Zn6Be4Se3STe6 (Pm, No. 6) by GGA-PBEsol (remark: doubtful: it includes the strain energy of another functional's geometry) -> energy of mixing from Be2Zn3Se2Te3 and Be2Zn3S2Te3 in the Cm structure 4.842 meV/atom